Calculated properties

compound & space group & case & theory & remark & result \\
\hline
amorphous mixed oxide of indium, gallium and zinc in the atomic proportions 1:4:1 & - & Zn atom (bonded to 5 O; to 4 O without the defect; 3.10 Å from the defect) at interstitial H (charge +1; as a hydroxyl; nearest metals Ga at 2.4 Å, In at 2.7 Å, Ga at 3.0 Å, Zn at 3.1 Å and Ga at 3.4 Å) & r²SCAN & not checked against measurements; a learned potential made the glass; without the cell's charged background, about 0.2 eV higher per unit of positive charge; with the core hole its sign may differ & Zn 1s XPS binding energy shift (initial-state approximation) referenced to the mean of all Zn sites in the defect-free film -0.07 eV; initial-state ΔBE(Zn 1s) vs. the same atom without the defect 0.45 eV \\
substitutional Al on an Zr site near the amorphous ZrO2/amorphous Al2O3 interface & - & 8-coordinated site (all O) in amorphous ZrO2, 2.7 Å away from interface 1 & TASK & one site in one model; includes a wider rearrangement of the stack; involves a charge at which the stack's own anions bond to each other; not converged with the cell's size; the same calculation in HSE06 missed its lab check & effective correlation energy U_eff at charge state 0 -0.48 eV \\
α-Al2O3 (0001) (hydroxylated, bridging OH: 15.3 nm⁻²) & - & O atom (in a molecule with no bond to the surface; bonded to C; accepting 2 H bonds from O) of intact adsorbed tBuCOOH, adsorption density 0.73 nm⁻² & PBEsol ΔSCF on r2SCAN+rVV10 geometries & - & O 1s core ionization energy (relative to the vacuum level of the surface with no adsorbate, calibrated using one experimental peak) 536.43 eV; ΔEB(O 1s) relative to the substrate line 2.09 eV \\
Ru(CH3NC(CH3)NCH2)(Me-amd)(CO)2 adsorbed on Al/Ru-terminated RuAl(110) & - & Me-amd: N,N'-dimethylacetamidinate & optB88-vdW//rev-vdW-DF2 & the same calculation in rev-vdW-DF2 missed its lab check & E_form (ref. Ru(s), CH4(g), NH3(g), H2O(g), H2(g)) 8.52 eV \\
α-cristobalite SiO2(101) surface with 4.9 single silanol groups per nm² & - & band of the O-H stretch of weakly hydrogen-bonded OH bonded to Si (the lower in wavenumber of 2 such; 2 modes per cell) at the reacting site before the step O-H* + SiMe3(NEt2) → O-SiMe2(NEt2)* + CH4, 1.6 nm² surface cell & PBEsol & such values missed their lab check in r2SCAN+rVV10 & intensity-weighted band center in the harmonic approximation 3492 cm-1 \\
β-Ga2O3 & - & Sr_Ga defect, charge +2, spin 3/2, on the Ga site with 6 O at a mean 2.00 Å, about Cs symmetry, nucleus: O with 2 Ga at 1.87 Å and 1 Sr at 2.34 Å, 3.82 Å from the atom with the most spin & r2SCAN on HSE06 geometries & a lower, rearranged state exists; a state with opposed spins is lower; the ground state is unsure; in a test radical the isotropic part was over 25% off the all-electron value & isotropic ¹⁷O hyperfine constant A_iso -36.5 MHz; axial component of the ¹⁷O hyperfine tensor, (A∥ − A_iso)/2 -26.4 MHz \\
the gas-phase ion-pair formation e⁻ + TeCl(NiPr2) → TeCl⁻ + NiPr2⁺ (rearranged) + e⁻ & - & - & B2GP-PLYP-D3(BJ)//ωB97X-D3(BJ) & not checked against measurements & Eth (thermochemical, 0 K) 4.38 eV \\
the aqueous cleavage of the Ge-Si bond of Ge(OH)-Si at a corner of a ten-atom cage cut from silicon and capped with H, as on a (111) face, with Si elsewhere (a cluster model of SiGe) by HF2⁻ & - & 3 further explicit waters, etchant at 1 mol/L, direct path with no adduct & r2SCAN-D4/SMD//B3LYP-D4 & this method missed its lab check & Gibbs free energy of the reactant complex relative to the separated reactants at 25 °C 15.3 kJ/mol; Gibbs energy at 25 °C of the activated complex (formation of Ge–F, rupture of Ge–Si, 2 hydrogen transfers) taking the separated reactants as zero 134.5 kJ/mol; relative Gibbs energy of the post-reaction complex (25 °C, separated reactants as zero) 23.3 kJ/mol \\
wurtzite GaN & P63mc & Al on Ga's site next to Ca on Ga's site, charge +1, spin 1, about C1 symmetry, nucleus: Ga with 4 N at 1.92 to 1.96 Å, 1.96 Å from the atom with the most spin, mean of 2 alike & DD-PBE0 on HSE06 geometries & - & CQ(⁶⁹Ga) 20.6 MHz; N↑ − N↓ in the atom's Voronoi cell -0.007 electrons \\
ferroelectric orthorhombic HfO2 & - & (Si_Hf–Si_Hf) defect complex, charge +1, spin 1/2, about C1 symmetry, nucleus: Hf with 7 O at 2.09 to 2.26 Å, 3.71 Å from the atom with the most spin & r2SCAN on HSE06 geometries & a lower, rearranged state exists; the electron may be partly the host's own & N↑ − N↓ in the atom's Voronoi cell 0.000 electrons \\
Ta2O5 glass & - & reaction Ta-O + HBr → Ta-Br + H-O of one molecule with one Ta-O bond, single typical site: bond length 1.93 Å, Ta under attack with 5 O neighbors, departing O with 2 Ta neighbors and a bond angle of 135° & PBE0-D3(BJ) on r2SCAN+rVV10 geometries & the same calculation in r2SCAN+rVV10 missed its lab check on reaction energies; a learned potential made the glass; other bonds change too; the search is unsure in glasses with a metal; the molecule falls apart with next to no barrier; the attacked bond doesn't fully break; includes a lasting rearrangement of the glass & energy of reaction from the separated gas molecule and glass, negative when energetically favored 1.54 eV \\
C replacing O, plus added F, near the interface of an amorphous HfO2 layer on amorphous InGaZnO4 & - & 3.1 Å deep in a-InGaZnO4, measured from interface 1 & r²SCAN & one site in one model; includes a wider rearrangement of the stack; an unsure charge correction; not checked against measurements & passivation reaction energy at the midgap Fermi level of amorphous InGaZnO4, chemical potential set by F2 molecules (negative if exothermic) -2.52 eV; energy change on passivation from HF, evolving 1/2 H2, with the Fermi level at midgap of amorphous InGaZnO4 (exothermic < 0) 0.30 eV \\
stack of α-In2Se3 (fourfold side up), α-In2Se3 (fourfold side down) and α-In2Se3 (fourfold side down) (bottom to top) in AcBbA CaAbC BcCaB stacking & - & anion positions in capital letters, lowest atomic plane first & rev-vdW-DF2 & not checked against measurements; rough, as the gap is nearly or fully closed; sensitive to the choice of valence shells & Eb per interface 16.26 meV/Å² \\
ZrF3-NH2 + H2O reaction (aq, Zr–N cleavage, cluster model of oxidized Zr nitride surface) & - & pure-water hydrolysis, 3 explicit water molecules added & DLPNO-CCSD(T)/CBS//B3LYP-D4 plus ωB97M-V/SMD solvation & this method missed its lab check; includes the metal's uptake of water; the metal may hold too few waters & Gibbs free energy of the reactant complex relative to the separated reactants at 25 °C -149.7 kJ/mol; activation free energy ΔG‡ for breaking the Zr-N bond at 25 °C (referenced to infinitely separated reactants) -102.2 kJ/mol; relative Gibbs energy of the post-reaction complex (25 °C, separated reactants as zero) -145.9 kJ/mol \\
dissociation of adsorbed Ti(CH3)Cl3 into Ti(CH3)Cl2* and Cl* on Al-terminated Al3Ti(110) bearing 3.6 CH3CH(CH2)CH3 per nm² & - & supercell area of 1.4 nm² & rev-vdW-DF2 & this method missed its lab check on clean surfaces' barriers; the barrier may be too high, as the path starts above the reactants' lowest state; the clean surface was searched harder than the layer; DFT didn't follow the whole path; it binds differently on the clean surface & transition-state energy relative to that on the clean surface, both referenced to the gas phase 2.17 eV \\
gas-phase abstraction reaction of Nb(CH3O)5 with OH to give Nb(CH3O)4(HCHO) and H2O & - & - & transition-state theory with Eckart tunneling on r2SCAN-D4//ωB97X-D3(BJ) & not checked against measurements; in ωB97M-V at 300 °C it's limited by collisions, so only an upper bound; overstated, as the saddle lies below the reactants & log10 k at 100 °C (high-pressure limit, k in cm³ molecule⁻¹ s⁻¹) -9.3; log10 k at 200 °C (high-pressure limit, k in cm³ molecule⁻¹ s⁻¹) -9.2; log10 k at 300 °C (high-pressure limit, k in cm³ molecule⁻¹ s⁻¹) -9.2; log10 k at 400 °C (high-pressure limit, k in cm³ molecule⁻¹ s⁻¹) -9.1 \\